crystal, symmetry, system, method, remark, ²⁷Al isotropic hyperfine coupling constant [MHz], axial part b of the aluminum-27 hyperfine interaction (A∥ = A_iso + 2b) [MHz]
AlN, -, "Ni atom occupying an Al lattice site (Ni_Al), charge -1, spin 1, about Cs symmetry, nucleus: Al with 4 N at 1.83 to 1.91 Å, 3.13 Å from the atom with the most spin, mean of 2 alike", HSE06, the isotropic part lacks core polarization, -1.30, 0.71
alpha-Al2O3, R-3c, "Mo on Al's site, charge +2, spin 1/2, about C1 symmetry, nucleus: Al with 6 O at 1.80 to 2.06 Å, 2.89 Å from the atom with the most spin", PBEsol on HSE06 geometries, the isotropic part lacks core polarization, 26.1, 1.41